First-principles data

* Ti$_{3}$Al$_{5}$ (space group No. 47), +3% biaxial strain in the (001) plane, other dimensions held: EAM (force field) E$_{strained}$ − E$_{unstrained}$ 23.65 meV atom⁻¹, mean in-plane stress σ$_{∥}$ (positive = tensile) 6.864 GPa
* Pt$_{5}$PdGe$_{2}$Si (space group No. 38), +1.5% uniaxial strain along [010]: PET-OMat-S (machine-learned potential) E$_{strained}$ − E$_{unstrained}$ 1.214 meV atom⁻¹, uniaxial stress σ (positive in tension) 1.602 GPa
* Zn$_{2}$Sc$_{2}$O$_{5}$ (space group No. 194), -0.75% biaxial strain in the (11-20) plane: PBE E$_{strained}$ − E$_{unstrained}$ 0.996 meV atom⁻¹, mean in-plane stress σ$_{∥}$ (positive = tensile) -1.570 GPa
* WSeTe, two-dimensional crystal, +2.4% biaxial strain in its plane: r2SCAN E$_{strained}$ − E$_{unstrained}$ 14.74 meV atom⁻¹, avg. in-plane σ$_{2D}$ (tension > 0) 2.890 N/m